Task: estimate the PET-OMAD-S (machine-learned potential) result for Ta4Pd (Fmmm).
Answer: bulk modulus 191 GPa

Task: estimate the AM05 result for GaPdY2 (#123) (remark: doubtful: it includes the strain energy of another functional's geometry).
Answer: energy of formation -0.7 eV per atom

Task: estimate the HSE06 hybrid DFT result for Cl4Cs2F2Ge (#139) (at 3 GPa).
Answer: calculated smallest direct gap 4.169 eV

Task: estimate the PET-OMat-S (machine-learned potential) result for C2HfMo2N (#156) (remark: without LO-TO splitting).
Answer: top optical phonon 622 cm⁻¹

Q: What does SevenNet-l3i5 (machine-learned potential) give for S6Sn2Ti (#12) (remark: doubtful: it includes the strain energy of another functional's geometry)?
A: The energy of formation is -0.7 eV per atom.

Task: estimate the rev-vdW-DF2 result for ZnGeAs2 (Pna21) (remark: doubtful: it includes the strain energy of another functional's geometry).
Answer: energy of formation -0.1 eV per atom
Experiment gives ZnGeAs2 (I-42d) a formation enthalpy of -73.2 kJ/mol, or -0.19 eV/atom.

Task: estimate the vdW-DF-cx result for AgCo3Ni2 (#123).
Answer: net moment 1.1 μB per atom

Q: What does SG4 give for O8RuW3 (#71)?
A: The calculated band gap is 0.0 eV.